First-principles data

We ran DD-RSH-CAM on a silver atom occupying an aluminum lattice site in ordered Ga0.25Al0.75P [P-43m] (ordered phase of the alloy) and found that its distance from the Ag atom to its nearest neighbour, P (charge +1) is 2.51 Å, its displacement of the Ag atom from the lattice site (charge +1) is 0.01 Å, its distance from the Ag atom to its nearest neighbour, P (charge 0) is 2.46 Å, its displacement of the Ag atom from the lattice site (charge 0) is 0.06 Å, its distance from the Ag atom to its nearest neighbour, P (charge -1) is 2.47 Å and its displacement of the Ag atom from the lattice site (charge -1) is 0.02 Å.